First-principles data

We ran r2SCAN+D4 on substitutional Cd on the Ga site (site 1 of 4) in Ga₄Al₄NP₇ (space group P1, triclinic) (1/8 substitution) (remark: doubtful: the moment doesn't fit the electron count, so bands are partly filled on this k-mesh) and found that its calculated E_gap (HOMO-LUMO) is 0.000 eV.